Simulation summary

1. SnMg₇ in No. 139: DFT-r2SCAN ΔHf -0.05 eV atom⁻¹
2. W₃Zr₃N₄ in No. 5: DFT-PBEsol ΔHf -0.92 eV atom⁻¹
3. IrK₂O₄(001) surface in No. 12, 11.6 Å film: DFT-PBEsol surface energy 0.38 J m⁻²
4. Sn₄CdSe₅(100) surface in No. 139, 8.4 Å film: SCAN+rVV10 electron affinity χ 3.99 eV